First-principles data

SrCr2O4 (space group Pmmn) by r2SCAN+U → net moment 0.00 μB per atom